First-principles data

crystal, space group, case, method, remark, result
bixbyite yttrium oxide, -, "Ge atom occupying an Y lattice site next to an Al atom occupying an Y lattice site, charge state 0, total spin 1/2, Y sites with CN = 6 (avg. Y–O 2.28 Å) and CN = 6 (avg. 2.28 Å), point group ≈ C1", DD-PBE0 on HSE06 geometries, this charge is never the stable one, total spin population on the Al atoms 0.00 electrons; total spin population on the Ge atoms 0.50 electrons; total spin population on the O atoms 0.47 electrons; total spin population on the Y atoms 0.03 electrons
"GaP:C (F-43m, [C] = 1.5×10²¹ cm⁻³, 6.25% of the P sublattice)", -, "periodic dopants in charge state q = 0, undoped lattice parameters from r2SCAN, w/o SOC", TASK on r2SCAN geometries, the same calculation in HSE06 missed its lab check, "calculated change in E_g on adding as many holes to the undoped host in jellium 0.047 eV; hole effective mass from the plasma frequency (undoped host in jellium, same p) 0.465 m_e; unscreened plasma energy E_p of the host crystal with the same hole density compensated by jellium instead of dopant ions 2.14 eV"
Ru, P63/mmc, "randomly placed Sn atoms on Ru sites, 6.2 per 100 lattice sites", DFT (PBEsol), -, D_calc 12.5 g cm⁻³; (V − V_perfect)/V_perfect at equal number of lattice sites (uncertainty ≥ 0.5 pp) 2.9 %
O3 coadsorbed with EtCp on Rh(211) (EtCp preadsorbed at 1.7 nm⁻²), -, supercell area of 1.78 nm², rev-vdW-DF2, "this method missed its lab check on clean surfaces; includes a transfer of charge that depends on the cell, and is probably overstated; an adsorbed state may be short-lived; only a state on top of the layer, and a chemisorbed one may have been missed; it may split as it lands", E_ads (negative if bound) -0.83 eV
4H-silicon carbide, -, "F atom occupying a C lattice site next to antisite C on the Si sublattice, on h-site Si and k-site C, then h-site C and h-site Si after taking an electron, spin moment 1 μB for charge -2 and 0 μB for charge -3, metastable state at charge -3", HISS, one charge is never the lowest (negative U); this method missed its lab check, transition level ε(2−/3−) measured from the VBM 3.51 eV; transition level ε(2−/3−) measured down from the CBM 0.17 eV
ordered Hf0.5Zr0.5O2, "Pc, No. 7", "O monovacancy next to an Y atom occupying a Zr lattice site, O position, neighbour shell 1 Hf + 2 Zr averaging 2.11 Å, spin moment 1 μB at q = -2, 0 μB at q = -3", DD-r2SCAN + one-dimensional multiphonon theory with HSE06 coupling, "one charge is never the lowest (negative U); the pair isn't bound at some charges; such values missed their lab check badly, and real capture can be far faster", "direct NMP electron capture cross section, 300 K, charge state -2 1.1e-17 cm²"
Cu (copper), "Fm-3m, No. 225", "kink in the [1-10]-oriented step on the (110) surface, no reconstruction, (10 11 -2) vicinal surface with 9.4 Å wide terraces and a kink-kink distance of 10.1 Å, average for 9-fold coordinated Cu atoms (neighbors within 3.03 Å)", DFT (PBEsol), -, z − z_bulk (z along the outward normal of the vicinal surface) 0.00 Å; average relative bond-length change Δd/d_bulk -0.7 %; occupied d-band center relative to the Fermi level -2.57 eV
NH* → H* + N* on the Si-terminated HfSi(210) surface (b < c < a setting), -, -, r2SCAN+rVV10//rev-vdW-DF2, the same calculation in rev-vdW-DF2 missed its lab check, "E_TS − E_IS, with the adsorbed reactant as initial state 1.79 eV"
decomposition of chemisorbed or physisorbed AlHF to surface-bound AlH and F on Al/Ru-terminated RuAl(110), -, -, rev-vdW-DF2, this method puts whole depositions too far uphill, "energy change of the surface reaction, each species adsorbed on its own 1.36 eV"
surface reaction Si2H6* → SiH3SiH2* + H* on silicon-terminated tetragonal WSi2(112) precovered with 9.6 CO/nm², -, supercell area of 1.24 nm², rev-vdW-DF2, the layer has a lower arrangement that the search missed; the surface itself rearranges; counts from the reactant's rearranged layer; the search may have missed a lower arrangement of the layer; may include a further rebuilding of the surface; the layer is metastable, "Si–H distance in the transition state, breaking bond 2.09 Å; imaginary frequency of the transition state (magnitude, rigid slab) 355 cm⁻¹; q_ads(TS), net Bader charge -0.19 e; zero-point energy correction to the forward activation energy -0.05 eV"
"orthorhombic antipolar Hf0.5Zr0.5O2 (space group No. 61, Pbca) containing zinc on 3.12% and tungsten on 3.12% of its cation sites", -, "fully relaxed, single Hf15Zr15ZnWO64 SQS", r2SCAN meta-GGA, not checked against measurements, relative energy (polar Pca2_1 phase = 0) -11.2 meV per formula unit
"S-adsorbed Au(100) (θ = 5.9 S/nm², initially adsorbate-free surface)", -, "reaction H2S(g) → S(surface) + H2(g), 1.34 nm² supercell", RPBE//r2SCAN+rVV10, "r2SCAN+rVV10 missed its lab check; a rebuilt layer, which a real surface needn't reach", "cumulative average reaction energy up to this coverage, starting from zero -0.03 eV"